First-principles data

Within HISS, interstitial H near the interface of SiO2 on relaxed Si0.25Ge0.75(001) (1.5 Å into the amorphous SiO2 from interface 2, bonded to 1 O at charge +1, bonded to 1 Si at charge -1) (remark: one site in one model; shallow levels aren't counted; the H stays a proton, with its electrons on the stack's own atoms; its depth differs with its charge) is found to have a stable charge with the Fermi level at the VBM of Si0.25Ge0.75 of 1 e and a stable charge with the Fermi level at the CBM of Si0.25Ge0.75 of -1 e.